Calculated properties

crystal  space group  functional  result
Ti3Fe5  #123  r²SCAN  ħω_p (intraband, unscreened) 4.35 eV; lowest principal unscreened plasma frequency 4.13 eV; lowest-energy plasmon 9.63 eV; solar absorptance α_s (opaque) 44 %; visible light transmittance of a 10 nm film 25 %; spectral extent of optical hyperbolicity 0.00 eV
Hf3ZrCu2  P4mm  r²SCAN  Hf 5d projected DOS at the Fermi level (states/eV per Hf atom) 0.39; Zr 4d projected DOS at the Fermi level (states/eV per Zr atom) 0.48; Cu 3d projected DOS at the Fermi level (states/eV per Cu atom) 0.061
Fr2Cu3CoF12  #12  r2SCAN+U  principal EFG component V_zz at the Fr site -7.75 ×10²¹ V/m²; asymmetry parameter η of the Fr EFG tensor 0.14; principal EFG component V_zz at the Co site 13.8 ×10²¹ V/m²; asymmetry parameter η of the Co EFG tensor 0.24; magnitude of e²qQ/h at the Co site 140 MHz; position of the highest-frequency peak in the cobalt NQR spectrum 29.9 MHz
Y7Ni5In6Ge3  #174  r²SCAN  bulk modulus K 88 GPa
LaMn6Sn4Ge2  #191  r²SCAN  mean La Bader volume 21.4 Å^3; mean Mn Bader volume 14.3 Å^3; mean Sn Bader volume 25.3 Å^3; mean Ge Bader volume 21.8 Å^3
stannite CuZn2GaSe4  I-42m  r²SCAN  bulk modulus K 67 GPa
Mg2NiP  #38  r²SCAN  product of resistivity and electron mean free path along the least favourable axis 23.2 ×10⁻¹⁶ Ω m²
Fe4Ir2InSi  #115  r²SCAN  Fe 3d projected DOS at the Fermi level (states/eV per Fe atom) 0.61; Ir 5d projected DOS at the Fermi level (states/eV per Ir atom) 0.50; In 5s projected DOS at the Fermi level (states/eV per In atom) 0.023; In 5p projected DOS at the Fermi level (states/eV per In atom) 0.20; Si 3p projected DOS at the Fermi level (states/eV per Si atom) 0.20
In2AlMoO6  #146  r2SCAN+U  elastic stiffness constant C15 -24.9 GPa
Sc6Zn2ON  #225  r²SCAN  average partial charge on scandium by Bader partitioning 1.42 e; average partial charge on zinc by Bader partitioning -2.41 e; average partial charge on oxygen by Bader partitioning -1.59 e; average partial charge on nitrogen by Bader partitioning -2.09 e
La3P2Se  #71  r2SCAN+rVV10  ħω_p (intraband, unscreened) 3.76 eV; lowest-energy plasmon 1.25 eV; photon-energy span of the clear window above the plasmon 0.53 eV; solar absorptance α_s (opaque) 64 %; visible light transmittance of a 10 nm film 56 %; spectral extent of optical hyperbolicity 0.00 eV
Lu6RuO12  #148  r²SCAN  net magnetization 0.11 Bohr magnetons per atom
Ba6RhAu2O  #14  r²SCAN  nearest-neighbour Ba–O distance 2.76 Å; nearest-neighbour Ba–Rh distance 3.00 Å; nearest-neighbour Ba–Au distance 3.31 Å
SrPd12Si6  #166  r²SCAN  average partial charge on strontium by Bader partitioning 1.51 e; average partial charge on palladium by Bader partitioning -0.53 e; average partial charge on silicon by Bader partitioning 0.81 e
TlWSbO6  #46  r²SCAN  atomic volume 15.2 Å³/atom
LaFeGa6  P4/mmm  r²SCAN  shear modulus 29.6 GPa; E-modulus 79.4 GPa; transverse contraction ratio 0.34; mass per unit volume 6.87 g cm⁻³; bulk modulus 83.1 GPa; universal anisotropy 0.19
C18H13Br2Cl  #5  r2SCAN+rVV10 shifted to the HSE06 gap  refractive index extrapolated to infinite wavelength 1.86; high-frequency dielectric constant 3.46; index of refraction at 589 nm 1.93; zero-frequency electronic birefringence Δn(0) 0.119; Δn(589 nm) 0.142; constringence 15
NaAg2TcCl8  #10  r2SCAN+rVV10  N(E_F) 0.21 per eV per atom
BaInSb  #62  r2SCAN+rVV10  solar absorptance α_s (opaque) 57 %; visible light transmittance of a 10 nm film 25 %; spectral extent of optical hyperbolicity 0.00 eV; interband ε_2 averaged over 800–2500 nm 8.3
Rb2KLiTe2  Ibam  r2SCAN with spin–orbit coupling  magnitude of the valence-band spin splitting 0.00 meV; valence-band spin-splitting strength α_v 0.00 eV Å; conduction-band spin splitting 0.00 meV; conduction-band spin-splitting coefficient α 0.00 eV Å
Rh5Pt4Ga4  I4/m  r²SCAN  ħω_p (intraband, unscreened) 3.02 eV; lowest principal unscreened plasma frequency 2.82 eV; lowest-energy plasmon 19.58 eV; Q_LSP (−ε′/ε″) at 633 nm 0.29; solar absorptance α_s (opaque) 35 %; visible light transmittance of a 10 nm film 19 %
Ta5WAs2  #71  r²SCAN  ε_2^inter(0.5 eV) 51; ε_2^inter(0.75 eV) 37; ε_2^inter(1 eV) 30; ε_2^inter(1.25 eV) 28; ε_2^inter(1.5 eV) 32; ε_2^inter(2 eV) 25
LaCo2AlC  #63  r²SCAN  shear modulus 61.1 GPa; E-modulus 150 GPa; transverse contraction ratio 0.23; mass per unit volume 6.48 g cm⁻³; bulk modulus 91.4 GPa; universal anisotropy 0.50
TiPd8Sb2  #12  r²SCAN  magnitude of e²qQ/h at the Sb site 96.1 MHz; position of the highest-frequency peak in the antimony NQR spectrum 27.7 MHz